According to r²SCAN + T-matrix, a Si interstitial defect in Al1 N1 (charge +2) (remark: not checked against measurements; the defect's scattering is probably a little low; a weak resonance can come from the cell's size; rough, as a distortion around the defect is nearly unstable) has a resonance frequency for phonon scattering of 2.1 THz.
According to harmonic transition-state theory on optB88-vdW//rev-vdW-DF2, AlH3Br* dissociation to AlH2Br* + H* at the (110) surface of molybdenum (remark: the same calculation in rev-vdW-DF2 missed its lab check on barriers) has a log10 of the site-normalized backward rate constant in s⁻¹ at unit coverages, 300 °C of 11.2.